Simulation summary

PET-OMAD-S (machine-learned potential) predicts that InGa2Al3N6 (P3m1) has an enthalpy of formation of -0.90 eV/atom.